Calculated properties

Task: estimate the HSE result for a defect pair of C-site Cl and C-site N in 4H-SiC (4H polytype, charge -1, spin 1/2, on the hexagonal site of C and the hexagonal site of C, about C1 symmetry, nucleus: C with 4 Si at 1.83 to 1.89 Å, 1.83 Å from the atom with the most spin).
Answer: Voronoi atomic spin population ρ 0.032 electrons, N_s↑ − N_s↓ in the atom's PAW sphere 0.004 electrons and integrated p spin density inside the atomic PAW sphere 0.005 electrons